First-principles data

DFT (r2SCAN) gives an O atom (bonded to 1 In and 2 Zn at 1.89 to 2.08 Å) in a-InGaZnO4 (low density, 5.24 g/cc) (sample 6, generated by quenching, no defect introduced) (remark: such values missed their lab check; a learned potential made the glass) a quadrupole coupling C_Q of ¹⁷O of 5.29 MHz and a field-gradient asymmetry η of 0.44.